* hafnium titanium oxide HfTiO4 (Pmn21), applied [001]–[010] shear of +3.38%: DFT-PBE strain energy 1.128 meV/atom, shearing stress (τ) 0.561 GPa
* Ge5SiN8 (R-3m), biaxially strained by -2.4% in the (0001) plane, cell otherwise fixed: PET-OMat-S (machine-learned potential) strain energy 22.95 meV/atom, average of the two in-plane principal stresses (tension taken as positive) -16.48 GPa